TASK run on oxygen vacancy with incorporated fluorine near the interface of amorphous SiO2 on amorphous InGaZnO4, model 2, 0.4 Å into the amorphous SiO2 from interface 1 (remark: one site in one model; shallow levels aren't counted; includes a wider rearrangement of the stack) finished: stable charge across the gap of amorphous InGaZnO4 = 1 e